{"compound": "hydroxylated anatase TiO2(001), with 4.7 terminal OH per nm²", "system": "O atom (in ClHOTi; bonded to H and Ti; accepting an H bond from O, donating an H bond to O) of the adsorbed product of the step (O)2TiCl2* + H2O → (O)2TiCl(OH)* + HCl (earlier: TiCl4 binds at O-H and loses Cl as HCl, then the grafted group loses Cl as HCl to another O-H), coverage 0.78 per nm²", "method": "r2SCAN+rVV10", "remark": "the real surface's full reconstruction is left out; the product may have lower forms", "oxygen–hydrogen bond length [Å]": 0.97, "oxygen–titanium bond length [Å]": 1.81, "d(H···A) of the H-bond accepted from O [Å]": 2.01, "donated H-bond length (H···O) [Å]": 2.00, "height h above the top non-H atom of the adsorbate-free slab [Å]": 1.6}
{"compound": "clean Si0.5Ge0.5(100)-p(2×2) with buckled dimers", "system": "O atom (bonded to H and C, and to Si of the surface) of intact adsorbed iPrOH, at a coverage of 0.82/nm²", "method": "r2SCAN+rVV10", "remark": "one random arrangement of the alloy", "oxygen–hydrogen bond length [Å]": 0.98, "oxygen–carbon bond length [Å]": 1.51, "distance from adsorbate O to the bonded surface Si atom [Å]": 1.89, "height h above the top non-H atom of the adsorbate-free slab [Å]": 1.1}
{"compound": "a-Ta2O5 (4.7 OH/nm²)", "system": "surface O atom (bonded to H and Ta, and to Hf of the adsorbate; level with the adsorbate-free surface's top heavy atom) beside reacted Hf(NMe2)4 (turned into C8H26HfN4 (with H2 from the slab, on O)), at a coverage of 0.79/nm²", "method": "r2SCAN+rVV10", "remark": "one small patch, and a learned potential made the glass; the surface is metastable, as it has a lower form; other products may be lower", "oxygen–hydrogen bond length [Å]": 0.96, "oxygen–tantalum bond length [Å]": 2.10, "O–Hf bond length to the adsorbate [Å]": 2.30}
{"compound": "hydroxylated monoclinic HfO2 (001) facet with 7.6 μ-OH groups per nm²", "system": "surface O atom (bonded to H and 2 Hf, and to Ta of the adsorbate; donating an H bond to O; 0.5 Å below the adsorbate-free surface's top heavy atom) beside the adsorbed product of the step O-H* + Ta(NMe2)5 → O-Ta(NMe2)4* + HNMe2, at a coverage of 0.95/nm²", "method": "r2SCAN+rVV10", "remark": "the product may have lower forms", "oxygen–hydrogen bond length [Å]": 0.97, "shortest O-Hf bond distance [Å]": 2.21, "longest O–Hf bond length [Å]": 2.25, "O–Ta bond length to the adsorbate [Å]": 2.37, "donated H-bond length (H···O) [Å]": 1.95}
{"compound": "hydroxylated hexagonal La2O3(0001) with a surface OH concentration of 10.0 × 10¹⁴ cm⁻²", "system": "surface O atom (bonded to H and 2 La, and to Ta of the adsorbate; donating an H bond to O; 0.1 Å above the adsorbate-free surface's top heavy atom) beside the adsorbed product of the step O-H* + Ta(NMe2)5 → O-Ta(NMe2)4* + HNMe2, at a coverage of 0.83/nm²", "method": "r2SCAN+rVV10", "remark": "one of several forms of this termination; the surface is metastable, as it has a lower form; the product may have lower forms", "oxygen–hydrogen bond length [Å]": 0.96, "shortest O-La bond distance [Å]": 2.58, "longest O–La bond length [Å]": 2.64, "O–Ta bond length to the adsorbate [Å]": 2.20, "donated H-bond length (H···O) [Å]": 2.30}
{"compound": "hydroxylated monoclinic ZrO2 (-111) facet with 4.5 μ-OH groups per nm²", "system": "surface O atom (bonded to H and Zr; accepting an H bond from O; 0.3 Å above the adsorbate-free surface's top heavy atom) beside intact adsorbed H2O, at a coverage of 0.75/nm²", "method": "r2SCAN+rVV10", "remark": "a bond of the surface opens", "oxygen–hydrogen bond length [Å]": 0.96, "oxygen–zirconium bond length [Å]": 2.11, "d(H···A) of the H-bond accepted from O [Å]": 1.48}
{"compound": "bixbyite-phase Y2O3(111) after hydroxylation, with 3.1 OH/nm² in bridging positions", "system": "surface O atom (bonded to H and 3 Y; donating an H bond to O; 0.6 Å below the adsorbate-free surface's top heavy atom) beside reacted EtOH (split into C2H5O (on Y) and H (on O)), at a coverage of 0.52/nm²", "method": "r2SCAN+rVV10", "remark": "other products may be lower", "oxygen–hydrogen bond length [Å]": 0.97, "shortest O-Y bond distance [Å]": 2.31, "longest O–Y bond length [Å]": 2.49, "donated H-bond length (H···O) [Å]": 2.17}
{"compound": "bare NiAl(110)", "system": "O atom (bonded to H and C, and to Al of the surface) of intact adsorbed phenol, coverage 1.08 per nm²", "method": "r2SCAN+rVV10", "oxygen–hydrogen bond length [Å]": 0.98, "oxygen–carbon bond length [Å]": 1.40, "distance from adsorbate O to the bonded surface Al atom [Å]": 2.19, "height h above the top non-H atom of the adsorbate-free slab [Å]": 2.3}
{"compound": "β-phase Ga2O3 (010) facet with a hydroxyl layer of 5.8 terminally bound and 5.8 bridge-bonded OH per nm²", "system": "surface O atom (bonded to H and Ga, and to Ga of the adsorbate; 0.3 Å below the adsorbate-free surface's top heavy atom; one of 2 alike) beside the adsorbed product of the step O-GaMe2* → O-Ga(CH2)* + CH4 (earlier: GaMe3 binds at O-H and loses Me as CH4), at a coverage of 0.73/nm²", "method": "r2SCAN+rVV10", "remark": "the product may have lower forms", "oxygen–hydrogen bond length [Å]": 0.96, "oxygen–gallium bond length [Å]": 1.97, "O–Ga bond length to the adsorbate [Å]": 1.96}
{"compound": "wurtzite ZnO(10-10) hydroxylated to 3.0 terminal and 3.0 bridging OH plus 3.0 adsorbed H2O per nm²", "system": "surface O atom (bonded to H and Zn, and to Hf of the adsorbate; accepting an H bond from O; 0.1 Å above the adsorbate-free surface's top heavy atom) beside the adsorbed product of the step O-H* + Hf(NEtMe)4 → O-Hf(NEtMe)3* + HNEtMe, at a coverage of 0.75/nm²", "method": "r2SCAN+rVV10", "remark": "the product may have lower forms", "oxygen–hydrogen bond length [Å]": 0.97, "oxygen–zinc bond length [Å]": 1.96, "O–Hf bond length to the adsorbate [Å]": 2.21, "d(H···A) of the H-bond accepted from O [Å]": 2.03}
{"compound": "amorphous SiO2 with 2.1 OSiMe3 and 2.1 OH per nm²", "system": "O atom (in C2HF3O2; bonded to H and C; donating an H bond to O) of reacted CF3COOH (turned into C3H4F3O2 (with CH3 from the slab, on Si)), coverage 0.69 per nm²", "method": "r2SCAN+rVV10", "remark": "one small patch, and a learned potential made the glass; the surface is metastable, as it has a lower form; other products may be lower", "oxygen–hydrogen bond length [Å]": 0.97, "oxygen–carbon bond length [Å]": 1.40, "donated H-bond length (H···O) [Å]": 2.07, "height h above the top non-H atom of the adsorbate-free slab [Å]": -1.4}
{"compound": "a-InGaZnO4 (6.9 OH/nm²)", "system": "O atom (in C2H6GaO; bonded to H and Ga, and to Ga of the surface; donating an H bond to O) of the adsorbed product of the step O-GaEt2* + H2O → O-GaEt(OH)* + C2H6 (earlier: GaEt3 binds at O-H and loses Et as C2H6), at a coverage of 0.86/nm²", "method": "r2SCAN+rVV10", "remark": "one small patch, and a learned potential made the glass; the surface is metastable, as it has a lower form; the product may have lower forms", "oxygen–hydrogen bond length [Å]": 0.98, "oxygen–gallium bond length [Å]": 1.93, "distance from adsorbate O to the bonded surface Ga atom [Å]": 2.02, "donated H-bond length (H···O) [Å]": 1.87, "height h above the top non-H atom of the adsorbate-free slab [Å]": -0.3}
{"compound": "hydroxyl-covered α-Al2O3(0001) bearing 5.1 bridging and 5.1 terminal OH per nm²", "system": "O atom (bonded to H and C, and to Al of the surface; donating an H bond to O) of intact adsorbed EtOH, at a coverage of 0.73/nm²", "method": "r2SCAN+rVV10", "remark": "a bond of the surface opens", "oxygen–hydrogen bond length [Å]": 0.99, "oxygen–carbon bond length [Å]": 1.45, "distance from adsorbate O to the bonded surface Al atom [Å]": 1.99, "donated H-bond length (H···O) [Å]": 1.91, "height h above the top non-H atom of the adsorbate-free slab [Å]": -0.1}